formula & space group & functional & volume [Å³/atom] \\
\hline
SrPdZn3 & I4mm & r2SCAN+rVV10 & 19.7 \\